First-principles data

Cu2GeSSe2 (Imm2) was studied in GGA-PBEsol, where its atomic volume equals 20.1 Å^3/atom.
WTiS2Se2 (P-6m2) was studied in r²SCAN+D3(BJ) (remark: without LO-TO splitting), where its ω_max(Γ) equals 417 cm⁻¹.
Within HSEsol, CsLiMnTe2 (cesium lithium manganese telluride) (I-4m2) (-0.8% equibiaxial strain in (001)) (remark: not the ground state) is found to have an atomic volume of 31.6 Å^3/atom.
ZrMo (P4/nmm) was studied in GGA-PBEsol, where its atomic volume equals 18.3 Å^3/atom.